Calculated properties

With HSE06, we obtain for Ba<sub>3</sub>Ca<sub>2</sub>Si<sub>2</sub>N<sub>6</sub> in C2/c, monoclinic a calculated E<sub>g</sub> of 2.68 eV.